Simulation summary

Calculations on the (110) surface of Y4ScS4 (yttrium scandium sulfide) (space group I4/m, tetragonal) (11.9 Å slab) with r²SCAN yield a surface formation energy of 1.08 J/m^2.

Calculations on the ordered Cd0.2Zn0.8Se0.4Te0.6(11-20) surface (space group R3m, rhombohedral) (8.4 Å slab) with Stillinger-Weber (force field) yield a surface formation energy of 0.69 J/m^2.

With r²SCAN+D3(BJ)+SOC, we obtain for the (010) surface of HfGe (hafnium germanide) (space group Cmcm, orthorhombic) (10.0 Å slab) (remark: doubtful: it includes the strain energy of another functional's geometry) a surface formation energy of 1.75 J/m^2.

Calculations on the (11-20) surface of Zr3VIn2C2 (zirconium vanadium indium carbide) (space group P3m1, trigonal) (6.5 Å slab) with GGA-PBEsol yield a surface formation energy of 2.08 J/m^2.

With r²SCAN+SOC, we obtain for the Ba2Ag2S2Se(001) surface (space group C2/m, monoclinic) (5.9 Å slab) (remark: doubtful: it includes the strain energy of another functional's geometry) a surface formation energy of 0.33 J/m^2.

Calculations on the intermetallic BaGa3(10-11) surface (space group P63/mmc, hexagonal) (3.6 Å slab) with r²SCAN+D3(BJ) (remark: doubtful: it includes the strain energy of another functional's geometry) yield a surface formation energy of 0.65 J/m^2.

With EAM (force field), we obtain for the intermetallic Ta4Mo3(0001) surface (space group R-3m, rhombohedral) (13.1 Å slab) a surface formation energy of 2.89 J/m^2.

With N12, we obtain for the intermetallic TiTaW2(110) surface (space group F-43m, cubic) (6.7 Å slab) (remark: doubtful: it includes the strain energy of another functional's geometry) a surface formation energy of 2.90 J/m^2.

Calculations on the (11-20) surface of KLiHgF6 (potassium lithium mercury fluoride) (space group P312, trigonal) (8.1 Å slab) with r²SCAN+SOC yield a surface formation energy of 0.22 J/m^2.

Calculations on the (11-20) surface of MgSn2As2 (space group R-3m) (8.1 Å film) with r²SCAN yield a surface formation energy of 0.49 J/m^2.

Calculations on the intermetallic Y3Fe4Ga4(001) surface (space group I-43m, cubic) (7.3 Å slab) with PET-OMat-S (machine-learned potential) yield a surface formation energy of 1.43 J/m^2.

With r²SCAN+SOC, we obtain for the (10-10) surface of MgLaAu4Zn2 (space group R-3m) (6.4 Å film) (remark: doubtful: it includes the strain energy of another functional's geometry) a surface formation energy of 1.03 J/m^2.

With HISS, we obtain for the intermetallic HfTi5Ga6(001) surface (space group Immm, orthorhombic) (17.9 Å slab) (remark: doubtful: it includes the strain energy of another functional's geometry) a surface formation energy of 1.89 J/m^2.

With r²SCAN+SOC, we obtain for the (100) surface of MgPb2SSe2 (space group Imm2) (8.1 Å film) (remark: doubtful: it includes the strain energy of another functional's geometry) a surface formation energy of 0.39 J/m^2.

Calculations on the (11-20) surface of Zr2Nb2CN3 (space group R3m) (7.9 Å film) with r²SCAN yield a surface formation energy of 2.74 J/m^2.

With PBEsol+D3, we obtain for the ordered In0.8Ga0.2P0.8As0.2(100) surface (space group I-4m2, tetragonal) (6.2 Å slab) (remark: doubtful: it includes the strain energy of another functional's geometry) a surface formation energy of 0.88 J/m^2.

With MACE-MPA-0 (machine-learned potential), we obtain for the (010) surface of Cs2In2As2O (space group C2/m) (10.8 Å film) a surface formation energy of 0.36 J/m^2.

With r²SCAN+SOC, we obtain for the (110) surface of YCuP (yttrium copper phosphide) (space group I41md, tetragonal) (6.9 Å slab) a surface formation energy of 1.43 J/m^2.

With EAM (force field), we obtain for the intermetallic Au4Ag5(100) surface (space group I4/mmm, tetragonal) (8.6 Å slab) a surface formation energy of 1.05 J/m^2.

Calculations on the intermetallic CaZn(101) surface (space group Pm-3m, cubic) (10.2 Å slab) with SevenNet-0 (machine-learned potential) yield a surface formation energy of 0.49 J/m^2.

Calculations on the ordered PdGe0.5Si0.5(100) surface (space group P21, monoclinic) (9.8 Å slab) with r²SCAN+rVV10 (remark: doubtful: it includes the strain energy of another functional's geometry) yield a surface formation energy of 0.92 J/m^2.

Calculations on the intermetallic LaIrAl2(001) surface (space group Cmcm, orthorhombic) (11.0 Å slab) with OFR2 (remark: doubtful: it includes the strain energy of another functional's geometry) yield a surface formation energy of 1.38 J/m^2.

With r²SCAN, we obtain for the intermetallic CuInGa3(010) surface (space group P21/m, monoclinic) (5.8 Å slab) a surface formation energy of 0.66 J/m^2.

Calculations on the (100) surface of Sc2Mn2Ga2C (scandium manganese gallium carbide) (space group C2/m, monoclinic) (13.0 Å slab) with r²SCAN (remark: doubtful: the cells may be in different spin or electronic states, so their differences needn't come from the stated change) yield a surface formation energy of 1.05 J/m^2.